Simulation summary

crystal & symmetry & method & signed inversion gap at the r2SCAN level (positive if normal, negative if inverted) [eV] \\
\hline
BaAgP & P6_3/mmc, hexagonal & r2SCAN with spin-orbit coupling & 0.84 \\